DFT results

ReMo$_3$WS$_{10}$ [No. 8] by rev-vdW-DF2 (remark: doubtful: it includes the strain energy of another functional's geometry) → E$_{form}$ -0.96 eV atom⁻¹
RbAlS2 [C2] by HSEsol → calculated widest DOS gap near the Fermi level E$_F$ 4.309 eV, calculated energy gap between occupied and unoccupied states 4.309 eV
MoGeSi [No. 129] by PET-OMat-S (machine-learned potential) (remark: without LO-TO splitting) → ω$_{max}$(Γ) 457 cm^-1
L21 AlCo$_2$Nb, Ga at the Al position, on 1 of 8 sublattice sites by optPBE-vdW (remark: doubtful: the average over energy may be far from the value at the Fermi level itself, and can even change the other way) → near-E$_F$ spin polarization 20.69 %
Sn$_2$Au$_3$Pd$_2$ [No. 12] by vdW-DF3-opt2 → density of states within about 0.2 eV of the Fermi energy 0.279 states/eV per atom
Pd$_4$HfSc$_3$ [No. 166], W at the Hf position, on 1 of 4 sublattice sites by r2SCAN meta-GGA → unit cell dimension a 4.650 Å, c 22.76 Å, mean distance between the dopant and its 8 nearest neighbours 2.981 Å, ΔV$_{atom}$/V$_{atom}$ -1.686 %
Zr$_2$BiLiO$_6$ [No. 146], F at the O position (site 2 of 2), 8.33% F substitution by AM05 → total magnetic moment per cell 0.999 Bohr magnetons, largest atomic spin magnetic moment 0.360 Bohr magnetons
W$_2$STe$_3$ [No. 31], P at the S position, on 1 of 4 sublattice sites by r2SCAN+rVV10 → unit cell dimension a 3.457 Å, unit-cell edge length b 14.02 Å, c 5.949 Å, mean distance between the dopant and its 3 nearest neighbours 2.421 Å, ΔV$_{atom}$/V$_{atom}$ -0.150 %
D019 PtCo$_3$, (0001) surface plane, 4.1 Å thick by r2SCAN+SOC → surface energy per unit area 2.06 J/m^2
Pd$_2$PtHf [No. 139], (100) surface plane, 4.0 Å thick by r2SCAN+D3(BJ) → density of states within about 0.2 eV of the Fermi energy 0.391 states/eV per atom
Zn$_4$HgSeTe$_4$ [No. 8], (010) surface plane, 6.4 Å thick by HISS → electron affinity 3.35 eV
Pd$_8$W [No. 139] by DFT (PBEsol) → E$_{form}$ -0.14 eV atom⁻¹
Cr$_2$W$_8$NbTi$_3$Ta$_2$ [No. 6] by HISS+SOC → calculated energy band gap 0.00 eV
Zr2TiS4Se2 [Cm], neutral S vacancy (site 4 of 4), 36-atom cell, from the pure elements by rVV10 (remark: doubtful: it relaxed to a cell whose proportions differ from the given one's by over 8%) → E$_{form}$ 3.02 eV
Hf2SSe3 [P3m1], neutral S vacancy, 24-atom cell, from the pure elements by SevenNet-l3i5 (machine-learned potential) (remark: doubtful: it includes the strain energy of another functional's geometry) → E$_{form}$ 3.48 eV
Al$_4$Co$_3$ [No. 166], (10$\bar{1}$1) surface plane, 6.8 Å thick by r2SCAN meta-GGA → surface energy per unit area 2.09 J/m^2